When B3N2P [I-4m2] is calculated with PET-OMat-S (machine-learned potential) (remark: without LO-TO splitting), the highest-frequency Γ mode without LO–TO splitting is 967 cm⁻¹.
We ran HISS on BaGeN2 [P4/nmm] (remark: without LO-TO splitting) and found that its highest-frequency Γ mode without LO–TO splitting is 773 cm⁻¹.
We ran PET-MAD-S 1.6 (machine-learned potential) on Mo4W2TaAg [P4/mmm] (remark: without LO-TO splitting) and found that its highest-frequency Γ mode without LO–TO splitting is 231 cm⁻¹.
When InAg2Ca [Fm-3m] is calculated with PET-OMAD-S (machine-learned potential) (remark: without LO-TO splitting), the highest-frequency Γ mode without LO–TO splitting is 204 cm⁻¹.